- In3O2Y9 (space group P-3m1), point defect Cd_In (site 1 of 2), sublattice concentration 1/6: PET-MAD-S 1.6 (machine-learned potential) substitutional energy 0.9 eV
- AsHfPTi (space group P6_3mc), point defect Se_P, sublattice concentration 1/8: r²SCAN-L substitutional energy 0.7 eV
- NOTi6 (space group R-3), point defect F_O, sublattice concentration 1/4: optPBE-vdW (remark: doubtful: it includes the strain energy of another functional's geometry) substitutional energy 2.2 eV
- AsBiLi2Mg2 (space group P-4m2), point defect Cu_Mg, sublattice concentration 1/8: GGA-PBEsol substitutional energy 1.6 eV